Calculated properties

Crystal & Symmetry & System & Method & Remark & Spin polarization near E_F [%] & Maximum local spin moment [μB] & experiment \\
\hline
SnCoCuAg & F4̄3m, #216 & external pressure of 10 GPa & LDA (VWN) & doubtful & -13.08 & 0.246 & - \\
V₂Cr₃N₅ & R3̄m, #166 & external pressure of 15 GPa & GGA-PBEsol & - & 3.95 & 2.115 & - \\
Mn₂P (dimanganese phosphide) & P6̄2m, #189 & moments aligned ferromagnetically & revTPSS & - & 53.49 & 2.692 & Mn2P (hexagonal, P-62m): ordered moment = 1.68 μB (for Mn, 4.2 K, Mn II site) \\
CrCuKN₂ & P4̄m2, #115 & same cell size and shape as KCuWN₂ & LAK & - & 100 & 2.845 & - \\